DFT results

[r2SCAN] LaNiO3 (R-3c): ΔE for O2 release = 3.31 eV per molecule, weight fraction released as O2 in the first step = 1.6 %
[r2SCAN] KNaRuO4 (Pna21) (remark: the crystal is unstable): ΔE for O2 release = 0.84 eV per molecule
[r2SCAN] FrRb2NaRu2O8 (P-3m1): ΔE for O2 release = 1.69 eV per molecule, weight fraction released as O2 in the first step = 0.7 %
[r2SCAN+rVV10] Sn2(PO4)Cl (Cmcm): ΔE for O2 release = 6.58 eV per molecule, weight fraction released as O2 in the first step = 17.4 %
[r2SCAN+U] Ni3(PO4)2 (Cmce) (remark: the crystal is unstable): ΔE for O2 release = 5.11 eV per molecule
[r2SCAN+rVV10] Sn3(PO4)P (P3, No. 143) (remark: the crystal is unstable): ΔE for O2 release = 5.48 eV per molecule
[HSE06] Ba3(AsO4)2 (R-3m, No. 166): ΔE for O2 release = 5.49 eV per molecule, weight fraction released as O2 in the first step = 4.6 %
[r2SCAN+U] Fe2AlO4 spinel (remark: the crystal is unstable): ΔE for O2 release = 5.34 eV per molecule
[r2SCAN] RbK2NaRu2O8 (P21/c, No. 14) (remark: the crystal is unstable): ΔE for O2 release = 1.16 eV per molecule
[r2SCAN] Ra6Bi2O11 (P1, No. 1): ΔE for O2 release = 2.16 eV per molecule, weight fraction released as O2 in the first step = 0.8 %
[r2SCAN+U] Co3(AsO4)2 (P-1) (remark: the crystal is unstable): ΔE for O2 release = 3.42 eV per molecule
[r2SCAN+U] BaSrFeWO6 (Cm, No. 8) (remark: the crystal is unstable): ΔE for O2 release = 6.14 eV per molecule